DFT results

compound; space group; system; theory; result
cubic MgZn7Se8; F-43m; Pt_Zn, ordered-alloy cell, site 4b, Se coordination number 4, mean interatomic distance to these Se atoms 2.47 Å; HSE06; "d_NN(Pt–Se) at q = -2 2.46 angstrom; off-center displacement of Pt (charge state -2) 0.76 angstrom"
zincblende zinc monoselenide; F-43m; Pt_i; DD-RSH-CAM; "d_NN(Pt–Se) at q = +2 2.56 angstrom; d_NN(Pt–Zn) at q = 0 2.35 angstrom"